Computed values

Task: estimate the binary-encounter-Bethe (BEB) theory on Hartree-Fock orbitals with an ωB97M-V threshold result for gaseous TiCpBr (name: bromo(cyclopentadienyl)titanium) (remark: not checked against measurements; Hartree-Fock's electronic state may differ from DFT's).
Answer: electron collisional ionisation rate coefficient in a Maxwellian plasma with kT_e = 2 eV 8.8e-16 m³/s, electron collisional ionisation rate coefficient in a Maxwellian plasma with kT_e = 3 eV 5.7e-15 m³/s, electron collisional ionisation rate coefficient in a Maxwellian plasma with kT_e = 5 eV 3.1e-14 m³/s and electron collisional ionisation rate coefficient in a Maxwellian plasma with kT_e = 10 eV 1.4e-13 m³/s

Task: estimate the binary-encounter-Bethe (BEB) theory on Hartree-Fock orbitals with an ωB97M-V threshold result for gaseous OsO3F2 (name: difluorotrioxoosmium) (remark: not checked against measurements; its ionization threshold is unsure; Hartree-Fock's electronic state may differ from DFT's).
Answer: electron collisional ionisation rate coefficient in a Maxwellian plasma with kT_e = 2 eV 1.8e-17 m³/s, electron collisional ionisation rate coefficient in a Maxwellian plasma with kT_e = 3 eV 3.1e-16 m³/s, electron collisional ionisation rate coefficient in a Maxwellian plasma with kT_e = 5 eV 3.8e-15 m³/s and electron collisional ionisation rate coefficient in a Maxwellian plasma with kT_e = 10 eV 3.3e-14 m³/s